r2SCAN run on AlF3 (aluminum fluoride) in Cmmm, No. 65 (remark: has imaginary modes) finished: wavenumber of the most imaginary phonon mode = -51 cm^-1, max. phonon frequency = 807 cm^-1, highest LO phonon frequency at Γ = 807 cm^-1
r2SCAN run on AgSbO3 in Fd-3m (remark: has imaginary modes) finished: wavenumber of the most imaginary phonon mode = -39 cm^-1, max. phonon frequency = 845 cm^-1
r2SCAN run on HfAg4F10 in I4/m, No. 87 (remark: has imaginary modes) finished: wavenumber of the most imaginary phonon mode = -128 cm^-1
r2SCAN run on glaserite-type V2HoK3O8 (remark: has imaginary modes) finished: wavenumber of the most imaginary phonon mode = -50 cm^-1, max. phonon frequency = 1011 cm^-1, highest LO phonon frequency at Γ = 1011 cm^-1
r2SCAN run on Rh6ScP4 in P-6, No. 174 (remark: has imaginary modes) finished: wavenumber of the most imaginary phonon mode = -10 cm^-1, max. phonon frequency = 470 cm^-1
r2SCAN run on IrAg2Sr2O6 in C2/m, No. 12 (remark: has imaginary modes) finished: wavenumber of the most imaginary phonon mode = -36 cm^-1
r2SCAN run on Na2Sm2Ti3O10 in I4/mmm (remark: has imaginary modes) finished: wavenumber of the most imaginary phonon mode = -263 cm^-1, max. phonon frequency = 924 cm^-1, highest LO phonon frequency at Γ = 910 cm^-1
r2SCAN run on pyrochlore Sc2Si2O7 in Fd-3m (remark: has imaginary modes) finished: wavenumber of the most imaginary phonon mode = -32 cm^-1, max. phonon frequency = 938 cm^-1, highest LO phonon frequency at Γ = 881 cm^-1
r2SCAN+U run on cubic lanthanum chromite (remark: has imaginary modes) finished: wavenumber of the most imaginary phonon mode = -199 cm^-1, max. phonon frequency = 819 cm^-1, highest LO phonon frequency at Γ = 748 cm^-1
r2SCAN+U run on BaFeRuO6 in P312 (remark: has imaginary modes) finished: wavenumber of the most imaginary phonon mode = -43 cm^-1
r2SCAN run on LaBaF5 in P4/mmm, No. 123 (remark: has imaginary modes) finished: wavenumber of the most imaginary phonon mode = -73 cm^-1, max. phonon frequency = 445 cm^-1, highest LO phonon frequency at Γ = 425 cm^-1
r2SCAN+rVV10 run on SrTeSe3 in Pnma, No. 62 (remark: has imaginary modes) finished: wavenumber of the most imaginary phonon mode = -54 cm^-1, max. phonon frequency = 215 cm^-1, highest LO phonon frequency at Γ = 215 cm^-1
r2SCAN+rVV10 run on cubic perovskite rubidium lead trichloride in Pm-3m, No. 221 (remark: has imaginary modes) finished: wavenumber of the most imaginary phonon mode = -63 cm^-1, max. phonon frequency = 278 cm^-1, highest LO phonon frequency at Γ = 248 cm^-1
r2SCAN+U run on NbVO4 in Cmm2 (remark: has imaginary modes) finished: wavenumber of the most imaginary phonon mode = -56 cm^-1, max. phonon frequency = 800 cm^-1, highest LO phonon frequency at Γ = 800 cm^-1
r2SCAN+rVV10 run on Pb6S5 in C2/m, No. 12 (remark: has imaginary modes) finished: wavenumber of the most imaginary phonon mode = -51 cm^-1
r2SCAN run on ScCuSrSeS2 in Cmcm, No. 63 (remark: has imaginary modes) finished: wavenumber of the most imaginary phonon mode = -31 cm^-1, max. phonon frequency = 327 cm^-1, highest LO phonon frequency at Γ = 327 cm^-1
r2SCAN run on NaNdTiO4 in P4/nmm (remark: has imaginary modes) finished: wavenumber of the most imaginary phonon mode = -36 cm^-1, max. phonon frequency = 913 cm^-1, highest LO phonon frequency at Γ = 913 cm^-1
r2SCAN+U run on BiMnAs2O8 in I-4m2, No. 119 (remark: has imaginary modes) finished: wavenumber of the most imaginary phonon mode = -86 cm^-1
r2SCAN+rVV10 run on GeSb2Se4 in R-3m (remark: has imaginary modes) finished: wavenumber of the most imaginary phonon mode = -31 cm^-1
r2SCAN run on YSrF5 in C2/c, No. 15 (remark: has imaginary modes) finished: wavenumber of the most imaginary phonon mode = -18 cm^-1, max. phonon frequency = 512 cm^-1, highest LO phonon frequency at Γ = 512 cm^-1
r2SCAN run on PdCaF6 in R-3m, No. 166 (remark: has imaginary modes) finished: wavenumber of the most imaginary phonon mode = -78 cm^-1, max. phonon frequency = 676 cm^-1, highest LO phonon frequency at Γ = 653 cm^-1
r2SCAN+rVV10 run on AgTl2CsCl4 in Cmcm, No. 63 (remark: has imaginary modes) finished: wavenumber of the most imaginary phonon mode = -39 cm^-1, max. phonon frequency = 224 cm^-1, highest LO phonon frequency at Γ = 224 cm^-1
r2SCAN+U run on VO2(M2) in C2/m (remark: has imaginary modes) finished: wavenumber of the most imaginary phonon mode = -87 cm^-1, max. phonon frequency = 828 cm^-1
r2SCAN+rVV10 run on CuInP2Se6 in P-31c (remark: has imaginary modes) finished: wavenumber of the most imaginary phonon mode = -25 cm^-1, max. phonon frequency = 458 cm^-1